DFT results

Task: estimate the r2SCAN+rVV10 result for cinnabar-type HgSe [P3221] (+1.2% shear strain between [11-20] and [1-100]).
Answer: strong optical absorption onset E_onset at 10 μm⁻¹ 2.222 eV, R at 589 nm 37.96 %, refractive index at a wavelength of 589 nm 4.196, Im(ñ) at 589 nm 0.236, refractive index at a wavelength of 193 nm 1.081 and Im(ñ) at 193 nm 1.712
In the lab, unstrained HgSe (F-43m) shows a refractive index of 3.46 (at 589 nm).

Q: What does PBEsol give for Cd2Pb3S3Se2 [R-3m] (on the lattice of Mg2Pb3S3Se2)?
A: The strong optical absorption onset E_onset at 10 μm⁻¹ is 1.610 eV, the R at 589 nm is 49.11 %, the refractive index at a wavelength of 589 nm is 5.012, the Im(ñ) at 589 nm is 1.803, the refractive index at a wavelength of 193 nm is 1.167 and the Im(ñ) at 193 nm is 1.688.

Task: estimate the HSE06 result for Hf3SnPb2O9 [Cmmm].
Answer: strong optical absorption onset E_onset at 10 μm⁻¹ 4.025 eV, R at 589 nm 18.33 %, refractive index at a wavelength of 589 nm 2.498, Im(ñ) at 589 nm 0.000, refractive index at a wavelength of 193 nm 2.618 and Im(ñ) at 193 nm 1.521

Task: estimate the r2SCAN result for chalcopyrite copper gallium selenide (+1.6% biaxial strain in (110), no Poisson relaxation).
Answer: strong optical absorption onset E_onset at 10 μm⁻¹ 1.729 eV, R at 589 nm 34.02 %, refractive index at a wavelength of 589 nm 3.260, Im(ñ) at 589 nm 1.271, refractive index at a wavelength of 193 nm 2.096 and Im(ñ) at 193 nm 1.780
Experimentally, unstrained CuGaSe2 (chalcopyrite, I-42d) has a refractive index of 2.72.